DFT results

When an F interstitial located at the Sigma 11 (113)[1-10] symmetric tilt boundary in fluorite NiSi₂ (one solute per 0.72 nm² of boundary area) is calculated with r2SCAN (remark: not checked against measurements), the E_seg at the most stable site, relative to a bulk NiSi₂ interstitial site (negative = bound) is -2.34 eV.